First-principles data

| Compound | Space group | System | Method | N(E) within ~0.2 eV of E_F [states/eV per atom] |
|---|---|---|---|---|
| NaCl-type HfC | - | (001)-oriented surface, 9.2-Å-thick slab | DFT-PBE | 0.154 |
| Pd2Ir2GeSi | P3m1 | (11-20)-oriented surface, 6.2-Å-thick slab | DFT (LDA) | 0.521 |